DFT results

With rev-vdW-DF2, we obtain for the reaction Al(EtCp)* → Al* + (EtCp)* on Al-terminated NiAl(100) (remark: the barrier may be far too high, as the path may not begin at the reactant's lowest pose) a Al-C distance in the transition state (breaking bond) of 2.21 Å, a magnitude of the transition state's imaginary frequency (rigid slab) of 34 cm-1 and a zero-point correction to the forward barrier of 0.04 eV.